Computed values

With phonons alone in r²SCAN, at 300 K, we obtain for tetragonal InMg₂Y in P4/mmm, #123 a r2SCAN electron mean free path at 300 K of 10.1 nm. Calculations on CaSiH in R-3m with phonons alone in r²SCAN, at 300 K yield a r2SCAN electron mean free path at 300 K of 7.6 nm. With phonons alone in r²SCAN, at 300 K, we obtain for cubic AlLiMgPd in F4̄3m, #216 a r2SCAN electron mean free path at 300 K of 16.7 nm. With phonons alone in r²SCAN, at 300 K, we obtain for hexagonal AlSiY in P6̄m2, #187 a r2SCAN electron mean free path at 300 K of 27.0 nm.